Simulation summary

Calculations on Cs₂PoBrCl₅ (space group I4mm) with r2SCAN+rVV10 (remark: doubtful: it includes the strain energy of another functional's geometry) yield an energy of mixing ΔE_mix (reference states: Cs₂PoBr₆ and Cs₂PoCl₆, both in space group Fm3̄m) of 3.177 meV atom⁻¹.